DFT results

Cu diffusion along the coincidence-site-lattice interface between Rh(111) and Al-terminated α-Al2O3(0001), 3:1 coincidence cell, rotation angle 30°, Al2O3 strained by -2.2% and -2.2% / GGA-PBEsol (remark: the same calculation in r2SCAN missed its lab check; an idealized interface; the cell's two interfaces act on each other across the thin layer) / energy of the substitutional Cu above the most stable state of Cu there: 0.00 eV / energy of the pair of substitutional Cu and a vacancy on Rh sites above the most stable state of Cu there: 1.02 eV / energy of the Cu interstitial or interstitialcy above the most stable state of Cu there: 1.97 eV
Cu migration along the fcc Al Σ11 (113)[1-10] symmetric tilt GB / RPBE (remark: the same calculation in r2SCAN missed its lab check) / energy of the substitutional Cu above the most stable state of Cu there: 0.00 eV / energy of the pair of substitutional Cu and a vacancy on Al sites above the most stable state of Cu there: 0.59 eV / energy of the Cu interstitial or interstitialcy above the most stable state of Cu there: 0.34 eV